Simulation summary

With LDA, we obtain for SrMg$_{11}$Ni in No. 2 a DOS within ~0.4 eV of E$_{F}$ of 0.520 states/eV per atom.